Calculations on an O atom (bonded to 1 In, 1 Ga and 2 Zn; 2.83 Å from the defect) at an O vacancy holding two H (charge +2; as one H on metal and a hydroxyl; the missing O was bonded to 3 In and 1 Zn; nearest metals In at 2.1 Å, In at 2.1 Å, In at 2.6 Å, Zn at 2.7 Å and Ga at 3.2 Å) in a-InGaZnO4 obtained at a quenching rate of 3 K ps⁻¹ with r2SCAN (remark: such values missed their lab check; a learned potential made the glass) yield a ¹⁷O quadrupole coupling constant (C_Q) of 2.40 MHz and a quadrupolar asymmetry parameter ηQ of 0.84.